Compound & Symmetry & Theory & Remark & Result \\
\hline
ordered Hf$_{2.5}$Zr$_{2.5}$Ga$_{3}$ & Amm2, #38 & r²SCAN & - & avg. Bader vol. (Hf) 17.1 Å^3; avg. Bader vol. (Zr) 18.1 Å^3; avg. Bader vol. (Ga) 23.9 Å^3 \\
NSnSr$_{2}$Zn & P2$_{1}$/m, #11 & r2SCAN+rVV10 & - & CIELAB lightness L* 69; CIELAB a* (+ red, − green) -3; colour coordinate b* 5; CIELAB chroma C* 6 \\
BiO$_{4}$Te & C2/c, #15 & r²SCAN & - & density of states at the Fermi energy 0.15 per eV per atom \\
Cs$_{2}$Er$_{2}$PaS$_{6}$ & C2/m, #12 & HSE & 4f levels left out & theoretical bandgap energy 1.96 eV \\
Rh$_{3}$TaTi$_{4}$ & P4/mmm, #123 & r²SCAN & - & ω$_{p}$ 4.25 eV; square root of the mean-square Fermi velocity 3.31 ×10⁵ m/s; figure of merit ρ$_{0λ}$ 9.76 ×10⁻¹⁶ Ω m²; minimum plasma energy ħω_p 2.49 eV; max. plasma freq. 4.90 eV; resistivity × MFP along the best axis 7.54 ×10⁻¹⁶ Ω m² \\
Zr3CuAu2Al3 & P-62m & r²SCAN & - & N(E$_{F}$) with SOC 0.37 per eV per atom \\
Ta8Au & I4/mmm & r²SCAN & - & Ta–Ta nearest-neighbor distance 2.82 Å; nearest-neighbour bond length d(Ta–Au) 2.88 Å \\
Ge$_{2}$Sr$_{2}$Zn & C2/m, #12 & r²SCAN & - & orbital-resolved DOS at E$_{F}$ for Sr 4d (eV⁻¹ per Sr atom) 0.070; orbital-resolved DOS at E$_{F}$ for Zn 3d (eV⁻¹ per Zn atom) 0.002; orbital-resolved DOS at E$_{F}$ for Ge 4s (eV⁻¹ per Ge atom) 0.014; orbital-resolved DOS at E$_{F}$ for Ge 4p (eV⁻¹ per Ge atom) 0.054 \\
Cs$_{2}$Ge$_{2}$I$_{7}$Tl & C2/m, #12 & r2SCAN+rVV10 & - & formation energy -0.85 eV/atom \\
Tl2Nb6VCl18 & R-3 & r2SCAN+U & - & vanadium site moment 2.55 μB \\
Al$_{2}$F$_{12}$Pb$_{3}$ & P2$_{1}$/c, #14 & r2SCAN shifted to the HSE06 gap & - & n(589 nm) for E ⊥ bc 1.68; refractive index for 589 nm light polarised parallel to the c-axis 1.69; b-axis refractive index at 589 nm 1.69 \\
MoRh$_{4}$ & I4/m, #87 & r²SCAN & - & electric field gradient V$_{zz}$ at Mo -0.43 ×10²¹ V/m²; EFG asymmetry parameter η at the Mo site 0.00; Mo quadrupolar coupling constant C$_{Q}$ (absolute value) 0.228 MHz; max. NQR freq. (Mo) 0.069 MHz; electric field gradient V$_{zz}$ at Rh -2.01 ×10²¹ V/m²; EFG asymmetry parameter η at the Rh site 0.89 \\